DFT results

DFT-r2SCAN run on cubic Cu3TiSe4 [P-43m] finished: heat of formation = -0.64 eV atom⁻¹
r²SCAN+U run on Mn(CO3)2 [P21/c] finished: shear modulus G = 41.1 GPa, Young's modulus of elasticity = 98.2 GPa, Poisson's ratio (μ) = 0.20, density = 3.21 g/cm³, bulk modulus B = 39.9 GPa, elastic anisotropy index Aᵁ = 5.0
r²SCAN + SOC run on trigonal ScCrTeO6 [P-31c] finished: orbital moment of Cr for c-axis magnetisation = -0.025 μ_B, μ_orb of Cr (spins ∥ a) = -0.024 μ_B
DFT-r2SCAN run on tetragonal RhPdCu6 [P4/mmm] finished: real part ε_1 of the complex permittivity for 633 nm light = -8.9, imaginary dielectric function ε_2(633 nm) = 19
DFT-r2SCAN run on monoclinic Ca2BiAlO6 [P21/c] finished: elastic modulus c44 = 108 GPa, elastic modulus c55 = 86.0 GPa, elastic modulus c66 = 80.1 GPa, elastic modulus c15 = 4.5 GPa, elastic modulus c25 = 12.0 GPa, elastic modulus c35 = -15.5 GPa
DFT-r2SCAN run on tetragonal Ag2AlBSe4 [I-4] finished: shear modulus G = 17.9 GPa, Young's modulus of elasticity = 49.3 GPa, Poisson's ratio (μ) = 0.38, density = 5.41 g/cm³, bulk modulus B = 67.4 GPa, elastic anisotropy index Aᵁ = 0.47
DFT-r2SCAN run on orthorhombic NiPdSi2 [Pmc21] finished: average Bader volume of Ni = 12.2 Å³, average Bader volume of Pd = 16.6 Å³, average Bader volume of Si = 12.2 Å³
DFT-r2SCAN run on rhombohedral Nb2Cr3Al [R-3m] finished: V_zz at the Nb nucleus = -0.81 ×10²¹ V/m², EFG asymmetry (Nb) = 0.00, abs(C_Q) for Nb = 6.26 MHz, highest pure quadrupole resonance frequency of niobium = 1.04 MHz, V_zz at the Cr nucleus = 2.66 ×10²¹ V/m², EFG asymmetry (Cr) = 0.03
DFT-r2SCAN run on hexagonal Sc2CoAs2 [P63/mmc] finished: abs(C_Q) for Co = 120 MHz, highest pure quadrupole resonance frequency of cobalt = 25.8 MHz
r²SCAN+rVV10 run on monoclinic Ta4Pt3S16 [C2/m] finished: average QTAIM charge of Pt = 0.40 e, average QTAIM charge of Ta = 2.13 e, average QTAIM charge of S = -0.61 e
DFT-r2SCAN run on YMn6Sn6 [P6/mmm] finished: elastic modulus c11 = 110 GPa, elastic modulus c12 = 23.2 GPa, elastic modulus c13 = 27.9 GPa, elastic modulus c33 = 149 GPa, elastic modulus c44 = 49.0 GPa
r²SCAN+rVV10 run on rhombohedral Y2IrTe [R-3m] finished: heat of formation = -1.15 eV atom⁻¹